Calculated properties

DFT-PBE run on K3RbCd4Cl12 (space group Im-3m) finished: mean electron effective mass = 0.25 m_e
DFT-r2SCAN run on HfZrTiGeO8 (space group I-4) finished: mean electron effective mass = 2.48 m_e
DFT-PBEsol run on Hf2Ti4SiGeO16 (space group I222) (remark: doubtful) finished: mean electron effective mass = 0.88 m_e
revPBE run on ordered Cs0.5Rb0.5I (space group R-3m) finished: mean electron effective mass = 0.35 m_e
GLLB-SC run on MgCd2Se2S (space group P21) finished: mean electron effective mass = 0.19 m_e
DFT-PBE run on BaSrHfTiO6 (space group F-43m) finished: mean electron effective mass = 0.67 m_e
PBE+D3(BJ) run on 2H-SnS2 (space group P-3m1), nanosheet, 1 monolayer finished: mean electron effective mass = 0.38 m_e
DFT-PBEsol run on InGa5Al4Sb10 (space group Pm) (remark: doubtful: the gap is so narrow that the bands may be inverted) finished: mean electron effective mass = 0.02 m_e
DFT-PBE run on TiSiN2S (space group Cm) (remark: doubtful) finished: mean electron effective mass = 1.82 m_e
PBE+D3(BJ) run on ordered In0.5Ga0.5Se (space group Cm), nanosheet, layer count 2 finished: mean electron effective mass = 0.15 m_e
DFT-PBE run on ordered Sn0.5Si0.5O2 (space group P2_1/c) finished: mean electron effective mass = 0.26 m_e
SCAN run on Ag2AlGaTe4 (space group I-4) finished: mean electron effective mass = 0.09 m_e
r2SCAN+D3(BJ) run on monoclinic GeP (space group C2/m), nanosheet, layer count 2 finished: mean electron effective mass = 0.29 m_e
DFT-PBE run on CdGaAlTe4 (space group C2) finished: mean electron effective mass = 0.30 m_e
DFT-PBEsol run on ordered Mg0.25Zn0.75O (space group Pm) finished: mean electron effective mass = 0.20 m_e
PBE+D3(BJ) run on Hf2ZrS4Te2 (space group C2/m), nanosheet, layer count 2 (remark: doubtful: the gap is so narrow that the bands may be inverted) finished: mean electron effective mass = 0.39 m_e
r2SCAN+D3(BJ) run on ordered GaTe0.5Se0.5 (space group P6_3mc), nanosheet, layer count 2 (remark: doubtful) finished: mean electron effective mass = 0.16 m_e
DFT-PBE run on Sn3S2Se4 (space group C2/m) (remark: doubtful) finished: mean electron effective mass = 0.37 m_e
revPBE run on Zn2SiGeP4 (space group I-4) (remark: doubtful) finished: mean electron effective mass = 0.49 m_e
DFT (LDA) run on 2H-MoTe2 (space group P63/mmc) finished: mean electron effective mass = 0.43 m_e
DFT-PBEsol run on Sc4AlGaN6 (space group Cm) finished: mean electron effective mass = 0.50 m_e
PW91 run on Mg2Zn2Te3Se (space group R3m) finished: mean electron effective mass = 0.12 m_e
DFT-r2SCAN run on Ca2TiSnO6 (space group P4/mmm) (remark: doubtful) finished: mean electron effective mass = 1.87 m_e
RPBE run on InGaAl6B4As12 (space group P1) finished: mean electron effective mass = 0.12 m_e